DFT results

According to PBEsol, GaAlS3 [Cm] has an average distance d_avg from S to the 3 nearest atoms of 2.365 Å.

At the r²SCAN+D3(BJ) level, ordered W₀.₅Mo₀.₅Te₀.₅S₀.₅Se [Pm] shows an average distance d_avg from S to the 3 nearest atoms of 2.412 Å and an average distance d_avg from Te to the 3 nearest atoms of 2.705 Å.

According to PBEsol, KYSO [P2/m] has an average distance d_avg from S to the 3 nearest atoms of 2.706 Å and an average distance d_avg from O to the 3 nearest atoms of 2.327 Å.

At the PBE+D3(BJ) level, Pt₃S₂Se₄ [C2/m] shows an average distance d_avg from S to the 3 nearest atoms of 2.408 Å.

At the PBEsol level, Mn₂S₃O [Pmn2₁] (remark: not the ground state) shows an average distance d_avg from S to the 3 nearest atoms of 2.289 Å.

According to PBE+D3(BJ), TaNbWSe₄S₂ [Cm] has an average distance d_avg from S to the 3 nearest atoms of 2.432 Å and an average distance d_avg from Se to the 3 nearest atoms of 2.582 Å.

According to PBEsol, Mn₂SO₃ [Pmc2₁] has an average distance d_avg from S to the 3 nearest atoms of 2.277 Å.

According to r²SCAN+rVV10, Ge4SOSeTe [Pm] has an average distance d_avg from S to the 3 nearest atoms of 2.428 Å and an average distance d_avg from O to the 3 nearest atoms of 2.018 Å.

According to PBE+D3(BJ), ordered PtTe₀.₂₅S₀.₂₅Se₁.₅ [Pm] has an average distance d_avg from S to the 3 nearest atoms of 2.443 Å and an average distance d_avg from Te to the 3 nearest atoms of 2.635 Å.

According to rev-vdW-DF2, WMo3S2Te6 [Pm] has an average distance d_avg from S to the 3 nearest atoms of 2.428 Å.

At the PBE+D3(BJ) level, In₆Se₃TeS₂ [Cm] shows an average distance d_avg from S to the 3 nearest atoms of 2.548 Å and an average distance d_avg from Te to the 3 nearest atoms of 2.834 Å.

According to rev-vdW-DF2, PbZrSeS₂ [Pm] has an average distance d_avg from S to the 3 nearest atoms of 2.604 Å and an average distance d_avg from Se to the 3 nearest atoms of 2.757 Å.

At the LDA level, ordered BiSbSe₀.₂₅S₀.₂₅Te₂.₅ [P1] shows an average distance d_avg from S to the 3 nearest atoms of 2.704 Å.

According to PBE+D3(BJ), W2SeS3 [Cm] has an average distance d_avg from S to the 3 nearest atoms of 2.409 Å and an average distance d_avg from Se to the 3 nearest atoms of 2.534 Å.

At the PBEsol level, Pb2SeSO6 [Pm] shows an average distance d_avg from S to the 3 nearest atoms of 1.545 Å and an average distance d_avg from Se to the 3 nearest atoms of 1.725 Å.

According to PBE, HfTi3S7O [Amm2] has an average distance d_avg from S to the 3 nearest atoms of 2.478 Å.

At the PBEsol level, K2Y2SO3 [Pm] shows an average distance d_avg from S to the 3 nearest atoms of 2.706 Å and an average distance d_avg from O to the 3 nearest atoms of 2.302 Å.

At the PBEsol level, Bi₂SeS₂ [Pnma] shows an average distance d_avg from S to the 3 nearest atoms of 2.806 Å.

According to PBEsol, La₈O₄SeS₇ [Pm] has an average distance d_avg from S to the 3 nearest atoms of 2.876 Å and an average distance d_avg from Se to the 3 nearest atoms of 3.041 Å.

According to PBEsol, GaAlSeS₂ [Cm] has an average distance d_avg from S to the 3 nearest atoms of 2.397 Å and an average distance d_avg from Se to the 3 nearest atoms of 2.444 Å.